Calculated properties

rhombohedral Sn6B3O9Br2Cl [R3]; DFT (LDA) (remark: doubtful: it includes the strain energy of another functional's geometry); ΔH_mix relative to Sn2BO3Br (P321) and Sn2BO3Cl (P321): 1.972 meV per atom
monoclinic Tl3SeF [P21/m]; hybrid DFT (HSE06); computed min. direct gap: 1.490 eV
trigonal LiAcSbH [P3m1], neutral missing actinium atom, cell size N_atoms = 32; hybrid DFT (HSE06); computed widest band gap in the vicinity of the Fermi level: 1.431 eV; computed energy gap between occupied and unoccupied states: 0.000 eV; total spin moment per cell: 0.997 μ_B; largest single-site spin moment (m_max): 0.283 μ_B
monoclinic RbCrI3 [C2/m], (100) facet, 20.4 Å thick layer; DFT (r2SCAN); electron affinity (EA): 3.73 eV